{"compound": "monoclinic Ga2O3", "system": "Ce-on-Ga substitution, octahedral Ga site, charge +1, no free-carrier scattering, 1e20 defects/cm³", "method": "HSE06 (partly with r2SCAN force constants) + T-matrix and Boltzmann transport", "remark": "the same calculation in r2SCAN missed its lab check on dopants that give free carriers; the defect's scattering is probably a little low", "mean phonon scattering rate at 1.5 THz due solely to defect-induced IFC changes [ns⁻¹]": 3.6, "mean phonon scattering rate at 2 THz due solely to defect-induced IFC changes [ns⁻¹]": 43, "mean phonon scattering rate at 3 THz due solely to defect-induced IFC changes [ns⁻¹]": 70, "mean phonon scattering rate at 4 THz due solely to defect-induced IFC changes [ns⁻¹]": 96, "mean phonon scattering rate at 6 THz due solely to defect-induced IFC changes [ns⁻¹]": 78}
{"compound": "O absorbed interstitially just under the Si-terminated TaSi2(10-12) surface", "system": "the most weakly bound atom of an adsorbed layer of 9.8 O atoms/nm² (10 per cell), with the others left on the surface, most stable site up to 2.15 Å deep", "method": "RPBE on rescaled rev-vdW-DF2 geometries", "remark": "the same calculation in rev-vdW-DF2 missed its lab check on pure metals; reference state: metastable, as a structure with one of the layer's atoms under the surface lies lower", "energy relative to adsorbed O [eV]": -0.14}
{"compound": "RuCl2* → RuCl* + Cl* on Ru/Si-terminated CsCl-type RuSi(110) with 14.4 Si/nm² preadsorbed", "system": "0.97 nm² cell", "method": "RPBE//rev-vdW-DF2", "remark": "the surface itself rearranges; an adsorbed state may be short-lived; the saddle has no imaginary mode on a rigid slab; a lower path, on which other bonds change too, may exist", "transition-state energy relative to the adsorbed reactant [eV]": 0.56}
{"compound": "ordered Ga0.75Al0.25P", "space_group": "#215", "system": "Mg at an interstitial site, an ordered alloy", "method": "HSE06 hybrid DFT", "remark": "a lower state may be missing; this method missed its lab check", "(0/2+) thermodynamic transition level above the valence band edge [eV]": 1.80, "(0/2+) thermodynamic transition level below the conduction band edge [eV]": 0.49}
{"compound": "W self-diffusion along the Σ5 (001) twist grain boundary in bcc W", "method": "RPBE", "remark": "the same calculation in r2SCAN missed its lab check", "activation energy for W vacancy migration along [310] [eV]": 0.82, "activation energy for W vacancy migration along [-130] [eV]": 0.82, "self-interstitial migration barrier along [310] (W) [eV]": 0.53, "self-interstitial migration barrier along [-130] (W) [eV]": 0.53}
{"compound": "(0001)-oriented β-Si3N4 covered by NH2 and NH species at respective areal densities of 6.0 and 6.0 per nm²", "system": "etch step (*N)2Si(OH)2 + HF(g) → (*N)SiF(OH)2 + *NH (HF breaking the Si-N back bond; once the site has reacted with 1 H2O; the site also has a dative bond to *NH2), 1.50 nm² cell", "method": "HSE06-D3(BJ)//r2SCAN+rVV10", "remark": "not checked against measurements", "E_ads = E(surface + reactant) − E(surface) − E(reactant) [eV]": -0.80}
{"compound": "AlP (F-43m) with 6.25% of the Al atoms replaced by Ge (1.5×10²¹ cm⁻³)", "system": "periodic array of neutral dopants, at the undoped r2SCAN lattice, no spin-orbit coupling", "method": "HSE06 on r2SCAN geometries", "remark": "this method missed its lab check", "calculated electron-induced band gap change in the pristine host (jellium model, equal carrier density) [eV]": -0.074, "optical effective mass for the same electron doping modelled by a uniform neutralising background instead of dopants [m₀]": 0.433, "Drude plasma frequency of the pristine host with the same electron concentration and a uniform compensating background [eV]": 2.20}
{"compound": "Si(100)-(2×1), with one OH and one H on each dimer, and every OH on the same side of the row", "system": "reaction O-H* + O-SiH2(NEt2)* → (O)2SiH2* + HNEt2 (later ligand exchange; following O-H* + SiH2(NEt2)2 → O-SiH2(NEt2)* + HNEt2; the grafted Si is bonded to one O of the surface), 1.18 nm² cell", "method": "r2SCAN+rVV10", "remark": "its k-points omit Γ, so the gap may be too wide", "slab HOMO energy vs. vacuum before reaction [eV]": -4.53, "pre-reaction slab LUMO (vs. vacuum) [eV]": -2.99}
{"compound": "Ba/Hf co-doped SrTiO3 perovskite (6 Ba replacing Sr and 6 Hf replacing Ti per 8 f.u.)", "system": "one quasi-random cell, stress-free, space group Cm", "method": "DFT (PBEsol)", "remark": "not checked against measurements", "softest optical mode frequency at Γ (40 atoms per cell, LO-TO splitting not included) [1/cm]": 55, "highest long-wavelength optical phonon frequency (40-atom cell, no longitudinal-transverse splitting) [1/cm]": 829}
{"compound": "the reaction ZrCl4* + SiCl3* → ZrCl3* + SiCl4* on Si-terminated ZrSi2(021) (axes c < a < b)", "method": "rev-vdW-DF2", "remark": "close to its periodic image, so may depend on the cell's size; a lower path, on which other bonds change too, may exist; further bonds break past the saddle", "d_TS(Zr-Cl), breaking bond [Å]": 2.93, "transition-state Cl–Si distance for the bond being formed [Å]": 2.17, "ν_imag of the transition state (magnitude, slab frozen) [1/cm]": 33, "net Bader charge of the adsorbate at the transition state [e]": -0.70, "ZPVE correction to the forward barrier height [eV]": -0.01}
{"compound": "anatase TiO2", "system": "Al-on-Ti substitution, net spin 1 μB at charge 0 and 0 μB at charge -1", "method": "r2SCAN meta-GGA", "remark": "the same atoms are lower as another defect; such barriers missed their lab check, and real ones can be far lower", "classical e⁻ capture barrier (CCD curve crossing, q_initial = 0) [eV]": 0.27}
{"compound": "amorphous In-Ga oxide (In:Ga = 1:1)", "system": "In atom (bonded to 5 O; 2.22 Å from the defect) at an O vacancy (charge +2; the missing O was bonded to 4 In; nearest metals In at 2.1 Å, In at 2.2 Å, In at 2.2 Å, In at 2.2 Å and Ga at 3.4 Å)", "method": "r2SCAN meta-GGA", "remark": "not checked against measurements; a learned potential made the glass; without the cell's charged background, about 0.2 eV higher per unit of positive charge; with the core hole its sign may differ", "In 1s binding energy shift in the initial-state approximation, relative to the In mean in the pristine film [eV]": 0.00, "In 1s binding energy shift without final-state effects, relative to the same atom in the absence of the defect [eV]": 0.13}
{"compound": "gas-phase dissociative electron attachment e⁻ + MoF5(hmds) → MoF5 + hmds⁻", "system": "hmds: bis(trimethylsilyl)amido", "method": "r2SCAN-D4//ωB97X-D3(BJ)", "remark": "not checked against measurements", "E_th (thermochemical, 0 K) [eV]": 0.22}
{"compound": "surface of amorphous HfO2, initially bare, where 0.8 O per nm² are each replaced by 2 Br", "system": "recoil ejection of Hf from the surface, kick along the outward normal to the Hf atom, which has 5 Hf-O and 1 Hf-Br bonds to the surface and lies 1.65 Å below the highest atom, 1.19 nm² cell at 0 K", "method": "PBEsol on r2SCAN geometries", "remark": "not checked against measurements; a learned potential made the glass", "energy cost of removing a neutral hafnium atom with all atomic positions fixed [eV]": 23.79}
{"compound": "4H-SiC", "system": "Be-on-C substitution, 4H polytype, charge +1, spin 3/2, on the quasi-cubic site of C, about C3v symmetry, nucleus: C with 4 Si at 1.85 to 1.90 Å, 3.09 Å from the atom with the most spin, mean of 3 alike", "method": "PBEsol on HSE06 geometries", "remark": "this charge is never the stable one", "¹³C isotropic hyperfine parameter a_iso [MHz]": 5.79, "¹³C anisotropic hyperfine parameter b (A∥ = a + 2b) [MHz]": 2.14, "local spin population from Voronoi analysis [electrons]": 0.065}
{"compound": "the reaction SiI2N(C(CH3)(NCH(CH3)2))(CH(CH3)2)* → SiIN(C(CH3)(NCH(CH3)2))(CH(CH3)2)* + I* on Ni/Si-terminated NiSi(010) (axes b < a < c)", "method": "harmonic transition-state theory on optB88-vdW//rev-vdW-DF2", "remark": "the same calculation in rev-vdW-DF2 missed its lab check on barriers", "log10(k_f/s⁻¹) at 200 °C": 12.1, "log10(k_f/s⁻¹) at 300 °C": 12.3, "log10(k_f/s⁻¹) at 400 °C": 12.4, "log10(k_rev/s⁻¹) at 300 °C, per site at unit coverages": 5.9}